{"compound": "β-Si3N4(0001) surface with 6.0 NH2/nm² and 6.0 NH/nm²", "system": "reaction N-H* + SbCl3 → N-SbCl2* + HCl (first ligand exchange), 1.50 nm² supercell", "method": "r²SCAN+rVV10", "remark": "not checked against measurements", "ΔE_ads before reaction (negative if bound) [eV]": -1.31, "reaction energy with both reactants and products at infinite separation [eV]": 0.35, "reaction energy at the most stable site found, from separated reactants to separated products [eV]": 0.21}
{"compound": "Cu(111) (clean surface)", "system": "surface Cu atom (bonded to 9 Cu, and to O of the adsorbate; 0.1 Å above the adsorbate-free surface's top heavy atom; one of 4 alike) beside the adsorbed product of the step O2 → O* + O* (O2 dissociates at its O-O bond), adsorbate coverage of 1.14 per nm²", "method": "r²SCAN ΔSCF on r²SCAN+rVV10 geometries", "remark": "the product may have lower forms", "binding energy of the Cu 2p3/2 photoemission line (zero at the Fermi level, calibrated using one measured line) [eV]": 932.38, "Cu 2p3/2 relative binding energy (substrate line set to zero) [eV]": -0.43, "initial-state Cu 2p3/2 chemical shift referenced to the substrate signal [eV]": -0.15, "relaxation contribution to the Cu 2p3/2 chemical shift with respect to the substrate peak [eV]": -0.28}